DFT results

NbPtS₆Sn [No. 156]
functional: PET-OMat-S (machine-learned potential)
remark: doubtful: it includes the strain energy of another functional's geometry
E_f: -0.5 eV atom⁻¹